Ir3RhIn4 [I4/mmm], neutral Ir vacancy (8-fold site), 32-atom cell, from the pure elements / DFT (PBEsol) / defect formation energy -0.08 eV
Ta4NbMo3 [Pmmm], neutral Mo on the Ta site (next to 4 Mo and 4 Nb), 32-site supercell, all Δμ = 0 relative to the elemental phases / HSE06 hybrid DFT (remark: doubtful: it includes the strain energy of another functional's geometry) / defect formation energy -0.22 eV
YPd3Al2 [P6_3/mmc], neutral C interstitial, 36-site supercell, all Δμ = 0 relative to the elemental phases / MACE-MPA-0 (machine-learned potential) / defect formation energy 1.43 eV
MgCd2S3 [Cm], neutral vacancy on the Mg sublattice (site 2 of 2), 36-site supercell, all Δμ = 0 relative to the elemental phases / optPBE-vdW (remark: doubtful: it includes the strain energy of another functional's geometry) / defect formation energy 5.87 eV